Calculated properties

bare θ-TaN(0001), ending in Ta, surface Ta atom (bonded to 3 N, and to 2 C, O and Mo of the adsorbate; level with the adsorbate-free surface's top heavy atom) beside reacted Mo(CO)6 (split into C5MoO5 (on Ta) and CO (on Ta)), surface coverage 1.12 nm⁻²; r²SCAN ΔSCF on r²SCAN+rVV10 geometries (remark: its lab check passed, but had no case like this; the surface is metastable, as it has a lower form; its calibration, in a metal, may not carry over; other products may be lower); core-level Ta 4f7/2 binding energy (from the Fermi level, calibrated to one measured line) 23.36 eV
adsorbate-free Ta (110) facet, surface Ta atom (bonded to 2 H and 10 Ta, and to 2 C of the adsorbate; 0.2 Å above the adsorbate-free surface's top heavy atom) beside reacted C2H4 (split into C2H2 (on Ta) and 2 × H (on Ta)), surface coverage 0.81 nm⁻²; RPBE ΔSCF on r²SCAN+rVV10 geometries (remark: other products may be lower); core-level Ta 4f7/2 binding energy (from the Fermi level, calibrated to one measured line) 22.34 eV; core-level Ta 4f7/2 binding-energy shift (relative to the substrate's own line) 0.78 eV